First-principles data

- Th3Zr2Pt5Sn5 [P3m1]: r2SCAN E_f -1.10 eV atom⁻¹
- Rh₃Tl₄Bi₂ [I4/mcm, tetragonal]: r2SCAN shear modulus G 32 GPa, tensile modulus 86 GPa
- Cu₂BeSiTe₄ [I4̄2m, tetragonal]: r2SCAN+rVV10 mass per unit volume 5.66 g/cm³, formation energy ΔEcp relative to the most competing phases 31 meV atom⁻¹, cohesion energy 3.54 eV atom⁻¹
- LaEuO₃ [Pnma, orthorhombic]: r2SCAN mass per unit volume 7.05 g/cm³, formation energy ΔEcp relative to the most competing phases 48 meV atom⁻¹, cohesion energy 6.29 eV atom⁻¹
- potassium hexafluoroantimonate [Ia3̄, cubic], gap: G0W0: the Bethe-Salpeter equation (on r2SCAN's bands) lowest singlet exciton binding energy from the Bethe–Salpeter equation 3.401 eV, first bright exciton energy above S1 860 meV, energy of the first non-dark singlet exciton relative to the lowest singlet 567 meV, total oscillator strength of the first bright excitonic transition 1.07 per nm³, oscillator strength f of the lowest-energy bright exciton, maximized over light polarization 1.1 per nm³, energy of the lowest singlet exciton relative to the lowest triplet 344.5 meV
- Tl₂CdCl₄ [P4/mmm, tetragonal]: r2SCAN+rVV10 volume per atom 31.2 Å³ per atom
- ThMgCo₄ [F4̄3m, cubic]: r2SCAN mass per unit volume 9.14 g/cm³, formation energy ΔEcp relative to the most competing phases 73 meV atom⁻¹, cohesion energy 4.43 eV atom⁻¹, N(EF) 1.43 per eV per atom
- MnIr₂Al₄ [R3̄m, rhombohedral]: r2SCAN maximum local magnetic moment 3.51 μ_B, magnetization 0.37 T, magnitude of the spin polarisation of the Fermi-level density of states 29 %, E(lowest non-FM order) − E(FM) 9.9 meV per magnetic atom
- EuAlO₂F [P4/mmm, tetragonal]: r2SCAN volume per atom 10.9 Å³ per atom
- LiYbSn [P63/mmc]: r2SCAN shear modulus G 31.7 GPa, tensile modulus 76 GPa
- Nb₃Co₂Si [Fd3̄m, cubic]: r2SCAN (remark: the magnetic order is undecided) maximum local magnetic moment 1.22 μ_B, magnetization 0.32 T, magnitude of the spin polarisation of the Fermi-level density of states 23 %
- CsRhAgAs [P4/nmm, tetragonal]: r2SCAN mass per unit volume 6.40 g/cm³, cohesion energy 3.37 eV atom⁻¹, N(EF) 0.322 per eV per atom
- KCuMnTe₂ [I4̄m2, tetragonal]: r2SCAN transport spin polarization for the optimal current direction 0.0 %, largest altermagnetic splitting between spin-up and spin-down bands 0.00 eV, average altermagnetic spin splitting 0.000 eV
- CsLaFe2O5 [P21/c]: r2SCAN+U mass per unit volume 5.56 g/cm³
- V₂FeB₂ [P4/mbm, tetragonal]: r2SCAN maximum local magnetic moment 2.12 μ_B, magnetization 0.00 T, magnitude of the spin polarisation of the Fermi-level density of states 0.0 %, E(lowest non-FM order) − E(FM) -43.9 meV per magnetic atom
- Y₂MgVO₆ [P2₁/c, monoclinic]: r2SCAN+U maximum local magnetic moment 0.79 μ_B, magnetization 0.11 T, E(lowest non-FM order) − E(FM) 1 meV per magnetic atom
- BaPb₂TeO₈ [C2/m, monoclinic]: r2SCAN E_f -1.35 eV atom⁻¹
- Sc3Ru3SiAs2 [P-62m]: r2SCAN mass per unit volume 7.18 g/cm³, cohesion energy 5.74 eV atom⁻¹, N(EF) 0.259 per eV per atom
- Li₆Zn₅O₈ [F222, orthorhombic]: r2SCAN magnetic moment per atom 0.00 μB per atom
- Ce3Ta2N6 [I4/mmm]: PBEsol Eg (PBEsol, f bands excluded, Hubbard-I valence) 0.0 eV
- CeOsGa [P4/nmm], no spin: r2SCAN volume per atom 20.3 Å³ per atom
- Rb₂Na₃TlO₄ [Ibam, orthorhombic]: r2SCAN mass per unit volume 4.41 g/cm³, formation energy ΔEcp relative to the most competing phases 85 meV atom⁻¹, cohesion energy 3.04 eV atom⁻¹
- Ni₄CoO₅ [I4/m, tetragonal]: r2SCAN+U mass per unit volume 6.71 g/cm³, formation energy ΔEcp relative to the most competing phases 3 meV atom⁻¹
- K₂MgGeS₄ [I4̄2m, tetragonal]: r2SCAN+rVV10 theoretical energy band gap 3.31 eV